Calculations on MnFeGe (P6_3/mmc) (+1% biaxial (0001) strain at constant perpendicular cell length) with DFT-LDA yield a magnetic moment of 0.85 μB per atom. With vdW-DF, we obtain for WHfV2O8 (Cmmm) (AFM stacking of FM (001) layers) a magnetic moment of 0.00 μB per atom. With WC, we obtain for Fe7Co (Im-3m) a magnetic moment of 2.09 μB per atom. With GGA-PBEsol, we obtain for Al2RuFeO6 (R3) (remark: doubtful) a magnetic moment of 0.33 μB per atom. Calculations on Fe4CoPt2Ni (Cm) (-0.75% equibiaxial strain in (001)) with GGA-PBEsol yield a magnetic moment of 1.70 μB per atom. With GGA-PBE, we obtain for bcc Fe (+1.5% equibiaxial strain in (001)) a magnetic moment of 2.19 μB per atom. When unstrained Fe (bcc, Im-3m) is measured, the saturation moment per atom is 2.2 μB (0 K). With GGA-PBE, we obtain for LuCr2Co2B (Cmm2) a magnetic moment of 0.02 μB per atom. With SCAN, we obtain for L12 PtNi3 (Pm-3m) a magnetic moment of 0.74 μB per atom. In experiments on PtNi3 (Pm-3m), the saturation moment per atom is 0.38 μB (Cu3Au type (L1_2), ordered, annealed, ordered; extrapolated to 0 K). With r2SCAN meta-GGA, we obtain for BaMnC2O6 (R-3c) a magnetic moment of 0.50 μB per atom. Calculations on TlFeF4 (C2/c) with r2SCAN meta-GGA yield a magnetic moment of 0.00 μB per atom. With DFT-LDA, we obtain for MnFeCo3Ni3 (P-4m2) (under 12 GPa) a magnetic moment of 1.11 μB per atom. Calculations on WVSe4 (P-6m2) (-1.5% strain applied along the [1-100] axis) with LAK yield a magnetic moment of 0.16 μB per atom. Calculations on VMnAl2B2 (Amm2) with r2SCAN meta-GGA yield a magnetic moment of 0.22 μB per atom. With GGA-PBEsol, we obtain for IrCo2NiAl4 (Pmmm) (-2.25% biaxial (001) strain at constant perpendicular cell length) a magnetic moment of 0.01 μB per atom. Calculations on MnCoPtNi (Pmm2) (+1% equibiaxial strain in (100)) with DFT-LDA yield a magnetic moment of 1.44 μB per atom. Calculations on MnFeAuAl (F-43m) (on the lattice of MnFeNiAl) with SCAN yield a magnetic moment of 1.23 μB per atom.